Compound, Space group, Case, Functional, Remark, E_surf [J m-2]
Ta2MnRu, "P4/mmm, tetragonal", "(110) surface plane, 6.5-Å-thick slab", LDA (VWN), doubtful: it includes the strain energy of another functional's geometry, 2.91
UMoC2, "Pnma, orthorhombic", "(001) surface plane, 11.0-Å-thick slab", r2SCAN meta-GGA, -, 3.08
Pd2AuCu2, "C2/m, monoclinic", "(001) surface plane, 8.6-Å-thick slab", DFT (PBEsol), -, 1.90
Au8Zn2Sn, C2/m, "(001) surface, 12.8 Å film", r2SCAN meta-GGA, -, 0.92
AuAg4, "R-3m, rhombohedral", "(10-11) surface plane, 7.4-Å-thick slab", r2SCAN meta-GGA, -, 1.04
NbCuSn, Pnma, "(001) surface, 11.8 Å film", DFT (PBEsol), -, 1.69
Mg3PdAl3Ge2, P-62m, "(10-10) surface, 11.7 Å film", DFT (PBEsol), -, 0.97
L11 AuCu, -, "(10-10) surface plane, 12.2-Å-thick slab", DFT (PBEsol), -, 1.31